Calculated properties

Calculations on the (Ca_Al + Ca_Al) complex in Al1 N1 (charge +1, spin 3/2, about C1 symmetry, nucleus: N with 3 Al at 1.90 to 1.94 Å and 1 Ca at 2.22 Å, 3.82 Å from the atom with the most spin) with DFT-HSE06 (remark: the ground state is unsure) yield a ¹⁴N Fermi contact hyperfine constant of 7.69 MHz, a ¹⁴N anisotropic hyperfine constant b (A∥ = a + 2b) of 11.9 MHz, a ¹⁴N NQCC of 5.20 MHz, a ηQ of 0.02, a Voronoi spin population of the atom of 0.755 electrons and a s-projected spin magnetization within the atom's PAW sphere of 0.018 electrons.